Formula; Symmetry; System; Theory; Remark; Result; experiment
AlGa4P4As; Imm2; (100) face, t_film = 5.8 Å; MS2; -; ionization energy 5.50 eV; -
4H-SiC; P63mc; point defect Al_Si (site 2 of 2), 1 in every 16 substituted; SCAN; doubtful: it includes the strain energy of another functional's geometry; substitution energy 1.68 eV; -
InGaAlN3; P3m1; -; PBE0@PBE; -; calculated smallest direct gap 2.458 eV; -
Cu2Ni; Immm; point defect C_i^{0}, calculated in a cell of 27 atoms; DFT-r2SCAN; doubtful; density of states within about 0.4 eV of the Fermi level 0.666 states/eV per atom; -
α-cristobalite SiO2; P41212; (110) face, t_film = 10.5 Å; DFT (LDA); -; ionization energy 6.74 eV; SiO2 (amorphous): ionisation energy 9.4 eV
Sn2GeSi; R3m; -; PET-OMat-S+D3(BJ) (machine-learned potential); -; "shear modulus (Hill average) 32.07 GPa; Young's modulus (Hill average) 79.55 GPa; elastic constant C11 99.71 GPa; elastic constant C12 30.56 GPa; elastic constant C13 23.17 GPa; elastic constant C33 106.3 GPa"; -
Ga2AgNaBr8; Amm2; -; PBE+D3(BJ); -; mean distance from Ag to its 4 nearest neighbours 2.781 Å; -
NiPdSi2; -; slab model of the (010) surface, slab thickness of about 11 Å, indexed in the ordered cell, Si atoms nearest the surface replaced with Sn; DFT-PBEsol; -; "mean distance to the nearest neighbour 2.376 Å; height between the outermost atoms 10.78 Å; distance from a replaced site to the nearest atom of the rest of the film 2.598 Å"; -
NaCl; -; (110) film, about 8 Å thick, with Li for the outermost Na; PBE+rVV10L; -; ionization energy 6.88 eV; -
NbMoN2; P-6m2; (11-20) surface, 7.3 Å film; DFT-PBE; -; work function 3.76 eV; -
Hg2SeTe; R3m; (11-20) surface, 9.0 Å film; HSEsol; -; calculated band gap 1.17 eV; -
SrCuO2; Cmcm; P substituting for O (3-fold site), 25% P; PBE+D3(BJ); -; density of states within about 0.4 eV of the Fermi level 0.275 states/eV per atom; -
Hf2SnSiO8; Pmmm; -; DFT-PBE; -; formation energy -2.68 eV per atom; -
Fe4Ni; I4/mmm; (001) surface, 14.2 Å film; revPBE; -; "density of states within about 0.2 eV of the Fermi level 0.964 states/eV per atom; spin polarisation near the Fermi level -69.22 %; largest spin moment on one atom 3.038 μB"; -
MoAs; P63/mmc; neutral Mo vacancy (site 1 of 2), 32-atom cell; DFT-PBEsol; -; density of states within about 0.4 eV of the Fermi level 0.508 states/eV per atom; -
Pd4Ba2P2SbAs; I4mm; -; DFT-PBEsol; doubtful; density of states within about 0.4 eV of the Fermi level 0.409 states/eV per atom; -